Simulation summary

Compound	Case	Functional	Remark	Bond-averaged ICOHP before surface treatment for the surviving backbonds to F and O of a surface Zr atom to which the treatment attaches 1 new F [eV]	Mean ICOHP of the unbroken Zr–F and Zr–O backbonds after surface modification (surface Zr bound to 1 of the added F atoms) [eV]
fluorinated monoclinic ZrO2(001), with 7.5 bridging F per nm², after replacing 2.8 O per nm² by 2 F each	1.07 nm² cell	r2SCAN+rVV10	a rebuilt layer, which a real surface needn't reach; from a provisional projection	-3.78	-4.05